DFT results

We ran HSE06 ΔSCF on r2SCAN+rVV10 geometries on a P atom (bonded to 3 Cl) of intact adsorbed PCl3 on hydroxylated monoclinic HfO₂(1̄11) surface (2.3 terminal OH/nm², 2.3 bridging OH/nm²) (at a coverage of 0.76/nm²) (remark: not checked against measurements; at best metastable, as a reacted form is lower; less sure, as electrons probably drifted into a level that the hole pulls down) and found that its E_B(P 2p3/2) − E_B(P 2p3/2 of P bonded to 3 Cl in gas-phase PCl₃) is -0.89 eV.